First-principles data

* HBr adsorbed on α-quartz SiO2(0001) with 9.7 × 10¹⁴ geminal silanols per cm², 0.70 intact molecules per nm²: ωB97M-V//r2SCAN+rVV10 (remark: the same calculation in r2SCAN+rVV10 missed its lab check) adsorption energy (negative if bound) -0.26 eV
* Sn(NMe2)4 adsorbed on bare Si(100), with buckled dimers (p(2×2)), 0.85 intact molecules per nm²: ωB97M-V//r2SCAN+rVV10 (remark: the same calculation in r2SCAN+rVV10 missed its lab check; at best metastable, as a reacted form is lower in r2SCAN+rVV10) adsorption energy (negative if bound) -1.97 eV